crystal & space group & system & functional & remark & result \\
\hline
CH₃CH adsorbed on the Al/Cu-terminated (001) surface of η2-CuAl, indexed with b < c < a & - & - & RPBE//rev-vdW-DF2 & the same calculation in rev-vdW-DF2 missed its lab check & ΔEf [CH₄(g)/H₂(g) reference] 1.97 eV \\
AlN in non-crystalline form & - & reaction Al-N + H2S → Al-SH + H-N of one molecule with one Al-N bond, at one 1.84 Å bond picked for a low transition state, with the attacked Al bonded to 4 N, and the leaving N to 4 Al at angles of 87°, 119° and 125° to the bond & r2SCAN on r2SCAN+rVV10 geometries & not checked against measurements; a learned potential made the glass; other bonds change too; the search is unsure in glasses with a metal & energy of the molecular precursor state relative to the gas-phase molecule plus the empty glass 1.70 eV \\
gas-phase protolysis MoH2Cp2 + CH3CH(CH3)OH → MoH(CH3CH(CH3)O)Cp2 + H2 & - & - & ωB97X-D3(BJ) & - & ΔS‡ (298 K, 1 bar, singlet path, vs. separated reactants) -167.5 J/(mol K); ZPE(TS) − ΣZPE(isolated reactants) for the singlet path -12.8 kJ mol⁻¹ \\
amorphous In-Ga oxide (In:Ga = 1:5) & - & In atom (bonded to 5 O; to 6 O without the defect; 3.22 Å from the defect) at interstitial H (charge +1; as a hydroxyl; nearest metals Ga at 2.4 Å, Ga at 2.5 Å, Ga at 2.9 Å, In at 3.0 Å and Ga at 3.1 Å) & HSE06 on r2SCAN geometries & such values missed their lab check, which had only other elements; a learned potential made the glass; includes a lasting rearrangement of the glass & ¹¹⁵In quadrupole coupling C_Q (eQV_zz/h) 332 MHz \\
Dy2O3 & Ia-3 & Rh on Dy's site, on the 8a site with 6 O neighbours at a mean 2.28 Å & DD-RSH-CAM & the carriers may be the host's own; a charge may not be stable; a further charge may be stable & highest stable defect charge state 4 e \\
ordered Hf₀.₅Zr₀.₅O₂ & Pc & tantalum incorporated on the hafnium sublattice paired with scandium incorporated on the hafnium sublattice, an ordered alloy, in its lowest form at each charge & DFT (r2SCAN) & not checked against measurements & relaxation volume ΔV_rel of the 0 charge state -2.9 Å3; dE_f/dε for biaxial strain in the (001) plane, tension positive, q = 0 55 meV/%; ∂E_form/∂ε for [100] uniaxial loading with free lateral relaxation, tensile strain positive, charge 0 12 meV/% \\
substitutional Sc atom in the top layer of Ti(0001) & - & - & RPBE on rescaled rev-vdW-DF2 geometries & the same calculation in rev-vdW-DF2 missed its lab check on pure metals; magnetic, but relaxed without spin & formation energy of substitutional Sc on the Ti site (referenced to the elemental solids) -0.30 eV; E_seg (vs. equivalent site 4.5 Å deep, negative when this site is preferred) -0.54 eV \\
extra Sn atom in amorphous phosphosilicate with eight Si per P & - & mean over cells' lowest sites & DD-PBE0 on r2SCAN geometries & not checked against measurements; the glass is a bond-switching model; charge or spin leaves the guest in some cells & E(3+/2+) - E_VBM 1.49 eV \\